Calculated properties

With PW6B95-D3(BJ)//ωB97X-D3(BJ), we obtain for the entrance-channel complex of the protolysis InF3(g) + HN(CH3)2(g) → In(N(CH3)2)F2(g) + HF(g) (singlet) (remark: not checked against measurements) a relative enthalpy ΔH at 298 K (isolated reactants taken as zero) of -152.9 kJ mol⁻¹. With r2SCAN-D4//ωB97X-D3(BJ), we obtain for the entrance-channel complex of the protolysis SnCl4(g) + CH3C(O)OH(g) → Sn(CH3C(O)O)Cl3(g) + HCl(g) (singlet) (remark: not checked against measurements) a relative enthalpy ΔH at 298 K (isolated reactants taken as zero) of -41.8 kJ mol⁻¹. Calculations on the gas-phase adduct of RuO(NH2)F3 with NH3 preceding protonolysis to RuO(NH2)2F2 and HF (singlet) with PBE0-D3(BJ)//ωB97X-D3(BJ) (remark: not checked against measurements) yield a relative enthalpy ΔH at 298 K (isolated reactants taken as zero) of -70.9 kJ mol⁻¹. With ωB97M-V//ωB97X-D3(BJ), we obtain for the reactant complex (RC) for the ligand-exchange reaction Al(C2H5)(CH3)Cl + Zn(C2H5)2 → Al(C2H5)2Cl + Zn(C2H5)(CH3) in the gas phase (singlet) (remark: not checked against measurements) a relative enthalpy ΔH at 298 K (isolated reactants taken as zero) of -71.0 kJ mol⁻¹. Calculations on the reactant complex of the gas-phase protolysis TaH3Cp2 + HBr → TaH2Cp2Br + H2 (singlet) with PW6B95-D3(BJ)//ωB97X-D3(BJ) (remark: not checked against measurements) yield a relative enthalpy ΔH at 298 K (isolated reactants taken as zero) of -32.4 kJ mol⁻¹. Calculations on an intermediate of the gas-phase ligand exchange WH3F3 + BH3 → WH4F2 + BH2F (singlet, with both the old and the new bonds) with r2SCAN-D4//ωB97X-D3(BJ) (remark: not checked against measurements) yield a relative enthalpy ΔH at 298 K (isolated reactants taken as zero) of -110.1 kJ mol⁻¹. Calculations on the reactant complex (RC) for the ligand-exchange reaction Ga(C2H5)3 + SiCl(CH3)3 → Ga(C2H5)2Cl + Si(CH2CH3)(CH3)3 in the gas phase (singlet) with ωB97M-V//ωB97X-D3(BJ) (remark: not checked against measurements) yield a relative enthalpy ΔH at 298 K (isolated reactants taken as zero) of -31.4 kJ mol⁻¹. With r2SCAN-D4//ωB97X-D3(BJ), we obtain for the complex of Ti(CH3CH(CH3)O)3(HCOO) with CH3CH(CH3)OH formed in the gas-phase protolysis of Ti(CH3CH(CH3)O)4 by HCOOH (singlet) (remark: not checked against measurements) a relative enthalpy ΔH at 298 K (isolated reactants taken as zero) of -76.7 kJ mol⁻¹. With r2SCAN-D4//ωB97X-D3(BJ), we obtain for the encounter complex of RhCl(PF3) and HF en route to the oxidative-addition product RhHClF(PF3) in the gas phase (triplet) (remark: not checked against measurements) a relative enthalpy ΔH at 298 K (isolated reactants taken as zero) of -49.8 kJ mol⁻¹. With PW6B95-D3(BJ)//ωB97X-D3(BJ), we obtain for the reactant complex of the gas-phase ligand exchange Al(CH3)2Cl + Al(N(CH3)2)3 → Al(N(CH3)2)(CH3)2 + Al(N(CH3)2)2Cl (singlet) (remark: not checked against measurements) a relative enthalpy ΔH at 298 K (isolated reactants taken as zero) of -150.1 kJ mol⁻¹. Calculations on the gas-phase adduct of RhCl(CO)2 with PH3 preceding protonolysis to Rh(PH2)(CO)2 and HCl (singlet) with r2SCAN-D4//ωB97X-D3(BJ) (remark: not checked against measurements) yield a relative enthalpy ΔH at 298 K (isolated reactants taken as zero) of -143.2 kJ mol⁻¹. With PW6B95-D3(BJ)//ωB97X-D3(BJ), we obtain for the reactant adduct of the vapor-phase abstraction step Ga(C2H5)3 + CH3 → Ga(CH3CH)(C2H5)2 + CH4 (doublet) (remark: not checked against measurements) a relative enthalpy ΔH at 298 K (isolated reactants taken as zero) of -22.4 kJ mol⁻¹. With PW6B95-D3(BJ)//ωB97X-D3(BJ), we obtain for the reactant complex of the gas-phase oxidative addition Ru(acac)2(CO) + CH3CH2I → Ru(C2H5)(acac)2I(CO) (singlet; acac: acetylacetonate) (remark: not checked against measurements) a relative enthalpy ΔH at 298 K (isolated reactants taken as zero) of -71.3 kJ mol⁻¹. Calculations on the reactant complex of the gas-phase ligand exchange Sb(N(CH3)2)3 + Al(CH3)3 → Sb(N(CH3)2)2(CH3) + Al(N(CH3)2)(CH3)2 (singlet) with ωB97M-V//ωB97X-D3(BJ) (remark: not checked against measurements) yield a relative enthalpy ΔH at 298 K (isolated reactants taken as zero) of -107.6 kJ mol⁻¹. Calculations on the product complex of the gas-phase silylation MoH2(EtCp)2 + SiH4 → MoH2(EtCp)(SiH3) + EtCpH (singlet; EtCpH: 1-ethylcyclopentadiene) with PW6B95-D3(BJ)//ωB97X-D3(BJ) (remark: not checked against measurements) yield a relative enthalpy ΔH at 298 K (isolated reactants taken as zero) of 3.2 kJ mol⁻¹. Calculations on the post-reaction complex for the gas-phase ligand metathesis GaH(C2H5)2 + AlH3 → GaH2(C2H5) + AlH2(C2H5) (singlet) with PBE0-D3(BJ)//ωB97X-D3(BJ) (remark: not checked against measurements) yield a relative enthalpy ΔH at 298 K (isolated reactants taken as zero) of -146.3 kJ mol⁻¹. Calculations on the product complex of the gas-phase abstraction Cu(hfac)(cod) + OH → Cu(cyclo[CH2CH2CHCHCH2CHCHCH])(hfac) + H2O (doublet; cod: 1,5-cyclooctadiene, hfac: hexafluoroacetylacetonate) with r2SCAN-D4//ωB97X-D3(BJ) (remark: not checked against measurements) yield a relative enthalpy ΔH at 298 K (isolated reactants taken as zero) of -168.8 kJ mol⁻¹. With PW6B95-D3(BJ)//ωB97X-D3(BJ), we obtain for the reactant complex (RC) for the ligand-exchange reaction RhF6 + In(CH3)3 → Rh(CH3)F5 + In(CH3)2F in the gas phase (quartet) (remark: not checked against measurements) a relative enthalpy ΔH at 298 K (isolated reactants taken as zero) of -388.7 kJ mol⁻¹. With r2SCAN-D4//ωB97X-D3(BJ), we obtain for an intermediate of the gas-phase addition Mo((CH3)3CN)2(N(CH3)2)2 + BH3 → MoH(BH2NC(CH3)3)((CH3)3CN)(N(CH3)2)2 (singlet, with both the old and the new bonds) (remark: not checked against measurements) a relative enthalpy ΔH at 298 K (isolated reactants taken as zero) of -150.6 kJ mol⁻¹. With PW6B95-D3(BJ)//ωB97X-D3(BJ), we obtain for a reaction intermediate of GaF3 + SnCl4 → GaClF2 + SnCl3F (ligand exchange, gas phase) (singlet, with both the old and the new bonds) (remark: not checked against measurements) a relative enthalpy ΔH at 298 K (isolated reactants taken as zero) of -72.6 kJ mol⁻¹. Calculations on the reactant complex of the gas-phase insertion SiH(N(CH3)2)3 + GeH2 → CH3N(CH3)Si(GeH3)(N(CH3)2)N(CH3)CH3 (singlet) with r2SCAN-D4//ωB97X-D3(BJ) (remark: not checked against measurements) yield a relative enthalpy ΔH at 298 K (isolated reactants taken as zero) of -106.9 kJ mol⁻¹. With PW6B95-D3(BJ)//ωB97X-D3(BJ), we obtain for the post-reaction complex for the gas-phase ligand metathesis RuHCl(CO)3 + AlH3 → RuH2(CO)3 + AlH2Cl (singlet) (remark: not checked against measurements) a relative enthalpy ΔH at 298 K (isolated reactants taken as zero) of -276.5 kJ mol⁻¹. Calculations on the reactant complex (RC) for the ligand-exchange reaction WOF4 + Al(CH3)2Cl → WOClF3 + Al(CH3)2F in the gas phase (singlet) with PBE0-D3(BJ)//ωB97X-D3(BJ) (ωB97X-V for some structures) (remark: not checked against measurements) yield a relative enthalpy ΔH at 298 K (isolated reactants taken as zero) of -71.5 kJ mol⁻¹. Calculations on the reactant complex of the gas-phase ligand exchange TaBr5 + SiH(CH3)3 → TaHBr4 + SiBr(CH3)3 (singlet) with PW6B95-D3(BJ)//ωB97X-D3(BJ) (remark: not checked against measurements) yield a relative enthalpy ΔH at 298 K (isolated reactants taken as zero) of -54.9 kJ mol⁻¹. With PW6B95-D3(BJ)//ωB97X-D3(BJ), we obtain for the gas-phase adduct of WO(OH)3F with H2O preceding protonolysis to WO(OH)4 and HF (singlet) (remark: not checked against measurements) a relative enthalpy ΔH at 298 K (isolated reactants taken as zero) of -45.1 kJ mol⁻¹. With PBE0-D3(BJ)//ωB97X-D3(BJ), we obtain for the product complex of the gas-phase ligand exchange CoCl2 + Al(C2H5)3 → Co(C2H5)Cl + Al(C2H5)2Cl (quartet) (remark: not checked against measurements) a relative enthalpy ΔH at 298 K (isolated reactants taken as zero) of -169.4 kJ mol⁻¹. With r2SCAN-D4//ωB97X-D3(BJ), we obtain for the reactant complex of the gas-phase oxidative addition Ir(EtCp)(CO) + HCl → IrH(EtCp)Cl(CO) (triplet) (remark: not checked against measurements; strong spin-orbit coupling is left out) a relative enthalpy ΔH at 298 K (isolated reactants taken as zero) of -31.3 kJ mol⁻¹. With ωB97M-V//ωB97X-D3(BJ), we obtain for the reactant complex of the gas-phase ligand exchange Pt(acac)2 + BCl3 → Pt(acac)Cl + BCl2OC(CH3)(CHC(CH3)(O)) (singlet; acac: acetylacetonate) (remark: not checked against measurements) a relative enthalpy ΔH at 298 K (isolated reactants taken as zero) of -26.4 kJ mol⁻¹. With PBE0-D3(BJ)//ωB97X-D3(BJ), we obtain for the reactant complex of the gas-phase ligand exchange Co(Me-amd)2 + Zn(C2H5)2 → Co(Me-amd)(C2H5) + Zn(Me-amd)(C2H5) (quartet; Me-amd: N,N'-dimethylacetamidinate) (remark: not checked against measurements) a relative enthalpy ΔH at 298 K (isolated reactants taken as zero) of -49.9 kJ mol⁻¹. Calculations on the reactant complex of the gas-phase reaction Hf(MeCp)2(CH3)2 + SiF(OH)(OSiH3)2 → Hf(OSiF(OSiH3)2)(MeCp)2(CH3) + CH4 (singlet; second reactant: a molecular model of a silanol beside a fluoride; surface modeled: silica) with ωB97M-V//ωB97X-D3(BJ) (remark: not checked against measurements) yield a relative enthalpy ΔH at 298 K (isolated reactants taken as zero) of -29.9 kJ mol⁻¹. Calculations on the gas-phase adduct of HfCl4 with PH3 preceding protonolysis to Hf(PH2)Cl3 and HCl (singlet) with PBE0-D3(BJ)//ωB97X-D3(BJ) (remark: not checked against measurements) yield a relative enthalpy ΔH at 298 K (isolated reactants taken as zero) of -45.6 kJ mol⁻¹. Calculations on the product complex of the gas-phase protolysis RhCl(CO)2 + HBr → RhBr(CO)2 + HCl (singlet) with r2SCAN-D4//ωB97X-D3(BJ) (remark: not checked against measurements) yield a relative enthalpy ΔH at 298 K (isolated reactants taken as zero) of -95.0 kJ mol⁻¹.